Calculated properties

1. orthorhombic nickel monosilicide (NiSi) (#62), defect complex of As_Si with off-centre C_Ni, MnP type structure, 96-site supercell: RPBE on rescaled r²SCAN geometries (remark: not checked against measurements; may include binding to the vacancy beside C; the interaction reaches far, so further shells and periodic images may matter) binding energy of the lowest-energy configuration found (positive = attractive) 0.237 eV
2. cubic molybdenum (Mo) (#229), B_i-C_i defect pair, 108-site supercell, 3.67 Å apart, sharing 1 host neighbour, B beside 6 Mo, C beside 6 Mo: RPBE on rescaled r²SCAN geometries (remark: not checked against measurements; the interaction reaches far, so further shells and periodic images may matter) binding energy E$_{b}$ (positive values indicate an attractive interaction) 0.316 eV